DFT results

1. Ba3YZr2O9 in P-3m1: r2SCAN cell volume per atom 15.7 Å^3/atom
2. CsBSe2 in #15: r2SCAN+rVV10 shifted to the HSE06 gap refractive index n at 589 nm for polarisation normal to (100) 2.08, RI at 589 nm (along b) 2.13, refractive index along the c axis at 589 nm 2.30
3. BaTi6O12 in C2/m: r2SCAN+U shifted to the HSE06 gap n_∞ 2.60, electronic part of the relative permittivity (ε_el) 6.76, index of refraction n for 589 nm light 1.67, zero-frequency electronic birefringence Δn(0) 0.947, birefringence Δn at 589 nm 1.387, threshold energy for direct absorption of 1 per micrometer 1.21 eV
4. Cs2Zn3SiP4 in C222: r2SCAN DOS effective mass m_d* of the conduction band 0.70 m0, effective density of states in the conduction band at 300 K 1.5e+19 cm⁻³, energy separation to the next conduction band 0.81 eV, hole eff. mass 0.80 m0, valence band DOS mass 1.4 m0, hole effective density of states (Nv) at 300 K 4.1e+19 cm⁻³